[PET-OMat-S (machine-learned potential)] Pd3Ag2Sn in P2/m, monoclinic, (001) surface plane, film 6.9 angstroms in thickness: surface energy = 0.88 J/m2
[r2SCAN] TaPtCuZn in F-43m, cubic, (110) surface plane, film 4.3 angstroms in thickness: surface energy = 1.83 J/m2
[PBEsol] CsNa2Bi in P-3m1, trigonal, (0001) surface plane, film 11.4 angstroms in thickness: surface energy = 0.05 J/m2
[WC] Ti3Sn in I4/mmm, tetragonal, (100) surface plane, film 8.0 angstroms in thickness (remark: doubtful: it includes the strain energy of another functional's geometry): surface energy = 1.78 J/m2
[LDA] Tl2HgBr4 in C2/m, monoclinic, (001) surface plane, film 14.8 angstroms in thickness (remark: doubtful: it includes the strain energy of another functional's geometry): surface energy = 0.12 J/m2
[r2SCAN] ZrPdAg in P63/mmc, (11-20) surface, 7.1 Å film: surface energy = 1.47 J/m2
[HSE06] ZrCoSi in Pnma, orthorhombic, (010) surface plane, film 3.8 angstroms in thickness (remark: doubtful: it includes the strain energy of another functional's geometry): surface energy = 2.53 J/m2
[SG4] MgAu4Zn2Al in R-3m, (10-10) surface, 6.5 Å film (remark: doubtful: it includes the strain energy of another functional's geometry): surface energy = 1.19 J/m2